First-principles data

[HSE06 on r2SCAN geometries] In-Ga-Zn oxide (amorphous, 3:1:2 metal atomic ratio), In atom (bonded to 5 O; 3.59 Å from the defect) at interstitial H (charge -1; as H on metal; nearest metals In at 1.7 Å, Zn at 2.4 Å, Zn at 2.4 Å, Zn at 2.5 Å and In at 2.8 Å) (remark: such values missed their lab check, which had only other elements; a learned potential made the glass; usually not the lowest form at this charge): quadrupole coupling constant C_Q of ¹¹⁵In = -263 MHz
[r2SCAN + a Boltzmann size-effect model] Al3Ni in Pnma, No. 62, J ∥ [001] on (100), single crystal, Fuchs-Sondheimer-type diffuse surfaces with p = 0 (remark: not checked against measurements; its bulk resistivity comes from a calculation that missed its lab check): resistivity at 295 K for a film thickness of 5 nm = 28.8 μΩ·cm, resistivity at 295 K for a film thickness of 10 nm = 22.2 μΩ·cm, resistivity at 295 K for a film thickness of 20 nm = 18.6 μΩ·cm
[PBEsol on r2SCAN+rVV10 geometries] Ruddlesden-Popper Sr2SnO4, stress-free, space group P42/ncm, the ideal Ruddlesden-Popper cell's axes a ≤ b (remark: not checked against measurements): mean Born dynamical charge of strontium in the a direction = 2.37 e, average Born dynamical charge of Sr along b = 2.37 e, mean Born effective charge Z*_cc of Sr = 2.63 e, mean Born dynamical charge of tin in the a direction = 4.28 e, average Born dynamical charge of Sn along b = 4.28 e, mean Born effective charge Z*_cc of Sn = 3.58 e
[DD-PBE0 on r2SCAN geometries] single interstitial Li atom in a-InGaZnO4, charge state +1, E_F at midgap, averaged over the lowest-energy site of each cell (remark: not checked against measurements; a learned potential made the glass): dissolution energy with respect to a free Li atom = -5.25 eV
[DFT-r2SCAN] InGaZnO4 (amorphous, quench rate = 270 K/ps), H atom (neighbours Ga at 1.56 Å (which has 3 O); nearest O at 2.60 and 2.62 Å) at interstitial H (charge -1; as H on metal; nearest metals Ga at 1.6 Å, Zn at 2.5 Å, Zn at 2.8 Å, Ga at 3.1 Å and Ga at 3.2 Å) (remark: such values missed their lab check, which had only other elements; a learned potential made the glass; usually not the lowest form at this charge): ²H quadrupole coupling constant C_Q = 0.076 MHz, asymmetry η_Q of the quadrupole coupling tensor = 0.01
[DFT-HSE06] an O vacancy with 2 N in place of 2 O beside it near the interface of amorphous SiO2 on amorphous InGaZnO4 (model 2), 1.3 Å into the amorphous InGaZnO4 from interface 2 (remark: one site in one model; the defect moves or rebonds away from this site): net spin moment of the cell at charge +4 = 2 Bohr magnetons, maximum Hirshfeld spin moment on a single atom (N), charge state +4 = 0.91 Bohr magnetons
[transition-state theory on HSE06-D3(BJ)//r2SCAN+rVV10] amorphous Al2O3 surface bearing 7.2 OH groups per nm², reaction [C6H5S]* + MoCl5 → Cl* + [C6H5S]MoCl4 at a full inhibitor layer of benzenethiol (bound by PhSH + OH* → C6H5S* + H2O; 2.7 per nm²), 1.11 nm² slab cell, gas phase at 10 Pa (remark: not checked against measurements; in the adsorbed product the ligand only bridges to the surface; one patch of a glass that a learned potential made; the slab has a lower form; with estimated vibrations): log10 k_des (k_des in s⁻¹) for the gaseous product at 400 °C = 12.5
[rev-vdW-DF2 on r2SCAN+rVV10 geometries] one Se atom on free-standing pristine hexagonal bilayer SiO2 (remark: r2SCAN+rVV10 missed the one such barrier measured; the atom probably desorbs more easily than it passes; partly strain, at r2SCAN+rVV10's lattice constant): energy barrier for passing through the sheet from the landing site = 0.95 eV
[DFT-PBEsol] Σ51 (551)[1-10] symmetric tilt grain boundary in rock-salt TaC (remark: not checked against measurements): work of separation = 5.47 J/m²
[DFT-r2SCAN] an extra O atom in amorphous MoN, mean over cells, at the most stable site (remark: a most stable site has a host atom moved to another place, and a lower one may have been missed; a learned potential made the glass): distance from O to the nearest host atom = 2.04 Å, coordination number of O = 4
[r2SCAN ΔSCF on r2SCAN+rVV10 geometries] clean Mo(110), C atom (bonded to 2 H and 2 C) of intact adsorbed butanal, adsorbate coverage of 0.89 per nm² (remark: not checked against measurements): core-level C 1s binding-energy shift (relative to C bonded to 2 H and 2 C in gaseous butanal, 1.52 and 1.52 Å from its heavy neighbours, after adding the adsorbate-free surface's work function) = -1.19 eV, initial-state part of the C 1s shift (relative to C bonded to 2 H and 2 C in gaseous butanal, 1.52 and 1.52 Å from its heavy neighbours, after adding the adsorbate-free surface's work function) = 0.95 eV, final-state (screening) part of the C 1s shift (relative to C bonded to 2 H and 2 C in gaseous butanal, 1.52 and 1.52 Å from its heavy neighbours, after adding the adsorbate-free surface's work function) = -2.14 eV
[rev-vdW-DF2] reaction Ir(MeCp)(chd)* → Ir(chd)* + (MeCp)* on Ir(111), chd: 1,3-cyclohexadiene (remark: this method puts whole depositions too far uphill): energy of reaction with all species adsorbed separately = -2.94 eV
[HSE06 on r2SCAN geometries] In-Ga-Zn oxide (amorphous, 4:2:3 metal atomic ratio), O atom (neighbours In at 2.05 Å (which has 5 O), In at 2.06 Å (5 O), In at 2.14 Å (5 O); 2.54 Å from the defect) at an O vacancy holding one H (charge -1; as H on metal; the missing O was bonded to 3 In and 1 Zn; nearest metals In at 1.9 Å, In at 2.2 Å, In at 2.2 Å, In at 2.4 Å and Zn at 2.9 Å) (remark: such values missed their lab check; a learned potential made the glass; it may ionize in a larger cell; metals trap two of the electrons, and in HSE06 such forms are almost never as stable as charge +1): C_Q(¹⁷O) = 3.23 MHz, asymmetry η_Q of the quadrupole coupling tensor = 0.31
[RPBE at r2SCAN's lattice] α-quartz SiO2 in P3221, C on Si's site next to Zr on Si's site, charge 0, C1 symmetry, local vibrational mode: the 3rd highest of 5, in a phonon gap (remark: its lab check passed, but had no case like this; the structure may be metastable in r2SCAN): harm. freq. = 933 1/cm
[transition-state theory on r2SCAN+rVV10] clean W(110), reaction TaCl5 → TaCl4* + Cl* at a full inhibitor layer of aniline (bound by aniline → C6H6N* + ½ H2; 2.0 per nm²), 1.48 nm² slab cell, gas phase at 10 Pa (remark: not checked against measurements; the inhibitors move aside, over an unknown barrier; with estimated vibrations): log10(r_net / s⁻¹) per site at 250 °C, competing reactions neglected = 4.1, log10(r_net / s⁻¹) per site at 400 °C, competing reactions neglected = 4.0, log10(r_net / s⁻¹) per site at 550 °C, competing reactions neglected = 4.0
[RPBE] TiSi2 in Fddd, No. 70, Ti-site Hf (HfTi), lattice parameters ordered a < b < c (remark: not checked against measurements): formation energy relative to the most stable Hf site in the extreme Ti-rich limit, where a native defect has zero formation energy = 0.00 eV, formation energy relative to the most stable Hf site in the extreme Si-rich limit, where a native defect has zero formation energy = 0.00 eV, E_f − E_f,min for Hf sites at mid-range chemical potentials = 0.00 eV